Computed values

SrAgBi (F-43m), (110) surface, 12.5 Å film; DFT (r2SCAN); calculated electronic band gap: 0.28 eV
Cu1 Se2 Y1 (P2/m, monoclinic); DFT-LDA; calculated electronic band gap: 0.69 eV
(110) Ba1 Bi1 Cu1 surface (I41md, tetragonal), t_film = 10.0 Å; DFT (r2SCAN); calculated electronic band gap: 0.48 eV
(110) C5 Hf2 Nb1 Ta2 surface (I4/mmm, tetragonal), t_film = 9.0 Å; optB88-vdW; calculated electronic band gap: 0.00 eV
Cu3 Ni6 Sb1 Sn2 (P-3m1, trigonal); PBEsol+DMFT; calculated electronic band gap: 0.00 eV
Co1 Ge4 Ir2 Pt1 Si4 (P2/m, monoclinic); mBEEF; calculated electronic band gap: 0.00 eV
(110) La1 Mg2 Pd1 surface (Cmcm, orthorhombic), t_film = 11.9 Å; rev-vdW-DF2; calculated electronic band gap: 0.00 eV
Ag2 Au8 Sc1 (C2/m, monoclinic); hybrid DFT (HSE06); calculated electronic band gap: 0.00 eV
Lu1 Na1 Se2 (R-3m, rhombohedral); AM05; calculated electronic band gap: 1.85 eV
ordered ZrSe1.5Te0.5 (Cm, monoclinic); HSE06+D3; calculated electronic band gap: 0.38 eV
Ca3 Pd2 Sn3 (C2/m, monoclinic); HSE12s; calculated electronic band gap: 0.00 eV
(100) Mg2 Mn1 Se3 surface (Imm2, orthorhombic), t_film = 6.3 Å; DFT (r2SCAN) (remark: not the ground state); calculated electronic band gap: 1.86 eV